Calculated properties

monoclinic HfO2 [P21/c, monoclinic], Si_Hf–W_Hf center, charge -2, spin 1, about C1 symmetry, nucleus: Si with 3 O at 1.67 to 1.70 Å, part of the defect, 3.66 Å from the atom with the most spin | PBEsol on HSE06 geometries (remark: may be spin-contaminated) | net spin on the atom (in its Voronoi cell): -0.516 electrons
amorphous In-Ga-Zn oxide (In:Ga:Zn = 2:1:2), O atom (neighbours Ga at 1.89 Å (which has 5 O), Zn at 2.07 Å (3 O), Zn at 2.07 Å (4 O), Zn at 2.12 Å (5 O), Zn at 2.32 Å (4 O); 3.16 Å from the defect) at an O vacancy (charge 0; the missing O was bonded to 1 Ga and 3 Zn; nearest metals Zn at 1.2 Å, Ga at 1.9 Å, Zn at 2.3 Å, Zn at 2.6 Å and Zn at 3.6 Å) | r2SCAN meta-GGA (remark: not checked against measurements; a learned potential made the glass; with the core hole its sign may differ) | initial-state O 1s binding-energy shift (relative to its element's mean in the defect-free film): 0.06 eV | initial-state O 1s binding-energy shift (relative to the same atom without the defect): 0.41 eV
a regular Si-O bond near the interface of Si4O5N2 on Si(001), 1.4 Å into the amorphous Si4O5N2 from interface 1, total charge 0, reaction: among the atoms of Si-O + H2, a step that breaks H-H and forms Si-H and O-H | r2SCAN+rVV10 (remark: one path at one site in one model; the products have a lower arrangement; not checked against measurements) | reaction energy (final less initial state): 1.62 eV
amorphous-phase InGaZnO4, reaction In-O + HBr → In-Br + H-O of one molecule with one In-O bond, at one 2.07 Å bond picked for a low product, with the attacked In bonded to 6 O, and the leaving O to 1 Ga and 2 In at angles of 98° and 159° to the bond, in the product | r2SCAN+rVV10 (remark: a learned potential made the glass; other bonds change too; the molecule falls apart with no barrier) | Bader charge of the attacked In: 1.88 e | Bader charge of the leaving O: -1.32 e | Bader charge of the molecule's Br: -0.58 e | Bader charge of the transferred H: 0.62 e
α-cristobalite SiO2(101) with 4.9 single silanols per nm², N atom (in C9H17N2O3Ti; bonded to 2 C and Ti; one of 2 alike) of the adsorbed product of the step O-Ti(C5H5)(NMe2)2* + O3 → O-Ti(NMe2)2(C5H5O3)* (earlier: TiCp(NMe2)3 binds at O-H and loses NMe2 as HNMe2), coverage 0.61 per nm² | r2SCAN on r2SCAN+rVV10 geometries (remark: the product may have lower forms) | Bader charge of N (ground state): -1.26 e | Bader charge of N (with the core hole, counting its charge): -1.18 e | adsorbate's gain of Bader electrons with the core hole (which overstates the charge transfer): 0.13 | range of the initial-state N 1s shifts over the like atoms (highest less lowest): 0.08 eV
amorphous-phase Hf2Si2O5N2, reaction Hf-O + NH3 → Hf-NH2 + H-O of one molecule with one Hf-O bond, one site picked for a low-lying product, d(Hf–O) = 1.96 Å, ∠Hf–O–Hf = 147°, attacked Hf bound to 6 O, leaving O to 2 Hf | transition-state theory on r2SCAN+rVV10 (remark: not checked against measurements; a learned potential made the glass; other bonds change too; includes the molecule's move from another atom, where it may react more easily; the attacked bond doesn't fully break; no tunnelling or back reaction) | log10 of the prefactor in s⁻¹ (including the zero-point term, 25 °C): 14.8 | log10 of the prefactor in s⁻¹ (including the zero-point term, 400 °C): 13.6 | log10 of the prefactor in s⁻¹ (including the zero-point term, 900 °C): 13.2
reaction RhO(EtCp)* → RhO* + (EtCp)* on Rh(211) | r2SCAN+rVV10//rev-vdW-DF2 (remark: the same calculation in rev-vdW-DF2 missed its lab check; a bond is so stretched that an adsorbate may be little more than its pieces; the slab's lower magnetic state isn't used) | activation barrier from the adsorbed reactant: 0.41 eV
attack of H2O2 on the oxidized tin nitride surface model Sn(OH)3-NHSn(OH)3 in water that cleaves Sn–N and leaves O–O intact, extra explicit waters: 3, etchant: 1 M, path: new group binds to the metal first | LC-ωPBE-D3(BJ)/SMD//B3LYP-D4 (remark: this method missed its lab check; the metal has fewer neighbors than in many solids, so may react far more easily than its film; the metal may hold too few waters; ωB97M-V's barriers on metals are below measured ones; forms with a further bridge, which can be much lower, were left out) | Gibbs energy barrier at 25 °C (largest rise from the reactants or any minimum reached first): 63.6 kJ/mol | log10 of the Eyring rate per bond in s⁻¹ (25 °C, 1 mol/L of etchant): 1.7
wurtzite GaN [P63mc], As on N's site next to Be on Ga's site, in its lowest form at each charge | r2SCAN meta-GGA (remark: not checked against measurements) | lowest principal value of the elastic dipole (positive if it expands the crystal) (charge +1, Fermi level at the valence band top): -0.6 eV | middle principal value of the elastic dipole (positive if it expands the crystal) (charge +1, Fermi level at the valence band top): 13.7 eV | highest principal value of the elastic dipole (positive if it expands the crystal) (charge +1, Fermi level at the valence band top): 18.1 eV
a 3-atom Rh cluster on bare hexagonal La2O3(0001), lowest form found, unreacted with the surface | DFT (PBEsol) (remark: the same calculation in r2SCAN+rVV10 missed its lab check) | binding energy per atom against isolated adatoms (positive if bound): 0.85 eV | energy to detach one atom as an isolated adatom: 1.58 eV | energy per atom relative to the bulk metal: 2.72 eV | binding energy per atom against free atoms (positive if bound): 3.95 eV
the reaction MoO2(acac)2* → MoO2(CH3C(O)CHC(CH2)O)(acac)* + H* on Mo(321) precovered with 16.2 B per nm², 1.67 nm² cell, acac: acetylacetonate | r2SCAN+rVV10//rev-vdW-DF2 (remark: the same calculation in rev-vdW-DF2 missed its lab check on clean surfaces' barriers) | activation barrier from the adsorbed reactant: 0.97 eV | energy of the transition state relative to the gas-phase reactant: -3.88 eV
amorphous In-Zn-O with In:Zn = 1:2, Zn atom (bonded to 4 O at 1.88 to 2.28 Å), non-defective cell, melt-quench realization 6 | HSE06 on r2SCAN geometries (remark: such values missed their lab check; a learned potential made the glass) | quadrupole coupling C_Q of ⁶⁷Zn: 33.8 MHz
amorphous In-Zn-O with In:Zn = 2:1, O atom (bonded to 3 In and 1 Zn; 3.98 Å from the defect) at interstitial H (charge -1; as H on metal; nearest metals In at 1.9 Å, In at 2.0 Å, Zn at 2.9 Å, In at 3.1 Å and In at 3.1 Å) | HSE06 on r2SCAN geometries (remark: such values missed their lab check; a learned potential made the glass; usually not the lowest form at this charge) | quadrupole coupling C_Q of ¹⁷O: -2.66 MHz
Nb, Be_Nb center | r2SCAN meta-GGA (remark: the same calculation in PBEsol missed its lab check) | relaxation volume: -7.4 Å³ | slope of the formation energy with tensile biaxial strain in the (110) plane: 38 meV/% | slope of the formation energy with tensile strain under uniaxial stress along [100]: 24 meV/%
MgO [Fm-3m], Hg on Mg's site, charge -1, spin 1/2, about Oh symmetry, nucleus: Mg with 6 O at 1.93 to 2.13 Å, 4.29 Å from the atom with the most spin, mean of 6 alike | r2SCAN on HSE06 geometries | quadrupole coupling eQVzz/h of ²⁵Mg: -11.0 MHz | net spin on the atom (in its Voronoi cell): 0.007 electrons
amorphous Ga-Zn-O with Ga:Zn = 1:2, Ga atom (bonded to 4 O at 1.82 to 1.90 Å), non-defective cell, melt-quench realization 4 | HSE06 on r2SCAN geometries (remark: such values missed their lab check; a learned potential made the glass) | quadrupole coupling C_Q of ⁷¹Ga: 22.1 MHz
a-In–Ga–Zn–O with cation ratio In:Ga:Zn = 2:3:1, O atom (bonded to 2 In and 1 Ga; 3.50 Å from the defect) at interstitial H (charge +1; as a hydroxyl; nearest metals Ga at 2.6 Å, Ga at 2.6 Å, In at 2.7 Å, Zn at 2.8 Å and Ga at 2.8 Å) | r2SCAN meta-GGA (remark: such values missed their lab check; a learned potential made the glass; includes a lasting rearrangement of the glass) | quadrupole coupling C_Q of ¹⁷O: 5.74 MHz | field-gradient asymmetry η: 0.27
AlN(0001), with OH on three in four of the top Al atoms and H2O on the rest, after adsorbing 4.0 HCl per nm², 1.00 nm² cell | r2SCAN+rVV10 (remark: a rebuilt layer, which a real surface needn't reach; the polar slab has an unscreened field; the starting surface has a lower form) | number of broken back bonds in the cell: 9
a-In–Ga–Zn–O with cation ratio In:Ga:Zn = 1:4:1, Ga atom (bonded to 5 O; 3.14 Å from the defect) at an O vacancy holding one H (charge -1; as H on metal; the missing O was bonded to 2 Ga and 1 Zn; nearest metals Ga at 1.3 Å, Ga at 1.7 Å, Zn at 2.1 Å, Ga at 3.0 Å and Ga at 3.5 Å) | r2SCAN meta-GGA (remark: such values missed their lab check; a learned potential made the glass; metals trap two of the electrons, and in HSE06 such forms are almost never as stable as charge +1) | quadrupole coupling C_Q of ⁷¹Ga: 14.3 MHz | field-gradient asymmetry η: 0.62
wurtzite CdSe, space group P6₃mc (No. 186), doped with Br at 2.78% of the Se sites (4.9×10^20 cm^-3), periodic dopant array, charge state q = 0, cell fixed to the undoped r2SCAN+rVV10 lattice, no SOC | TASK on r2SCAN geometries (remark: not checked against measurements) | Fermi level above the conduction band edge: 0.945 eV
amorphous Ga-Zn-O with Ga:Zn = 2:1, O atom (bonded to 2 Ga and 1 Zn; 3.13 Å from the defect) at an O vacancy (charge +2; the missing O was bonded to 2 Ga and 2 Zn; nearest metals Ga at 2.1 Å, Zn at 2.2 Å, Ga at 2.4 Å, Ga at 3.5 Å and Zn at 3.5 Å) | r2SCAN meta-GGA (remark: such values missed their lab check; a learned potential made the glass; includes a lasting rearrangement of the glass) | quadrupole coupling C_Q of ¹⁷O: 5.82 MHz | field-gradient asymmetry η: 0.23
H-terminated Ge(111) (one H per surface Ge atom), etch step (*Ge)3Ge(CH3) + H2O(g) → (*Ge)2Ge(CH3)(OH) + *GeH (H2O breaking the Ge-Ge back bond), 1.25 nm² slab model | HSE06-D3(BJ)//r2SCAN+rVV10 (remark: not checked against measurements) | adsorption energy before reaction (negative if bound): -0.12 eV | reaction energy (from the separated reactants to the product): 1.12 eV
(In, Sb) co-doped rutile TiO2 with 1 In and 1 Sb on Ti sites in 16 formula units, lowest-energy config. found, stress σ = 0, s.g. P1 | r2SCAN+rVV10 (remark: not checked against measurements; the rutile cell can't hold a distortion that may lower it) | mean bond length of Ti: 1.955 Å | shortest bond of Ti: 1.872 Å | effective coordination number of Ti: 5.9 | largest displacement of Ti from its ideal site: 0.11 Å | mean bond length of Sb: 1.971 Å | shortest bond of Sb: 1.961 Å
4H-SiC(0001), with one OH on each top Si atom, ordered monolayer of the aminosilane C10H17NSi (O-H* + R-SiMe2(NMe2) → O-SiMe2R* + HNMe2, R = phenyl), 2.44 molecules per nm², 1 per cell | rev-vdW-DF2 (remark: not checked against measurements; on the hexagonally stacked one of this polytype's two terraces) | reaction energy per molecule (from the uncoated surface and the gas, negative if favourable): -0.02 eV | reaction energy per area (from the uncoated surface and the gas, negative if favourable): 0.0 eV/nm²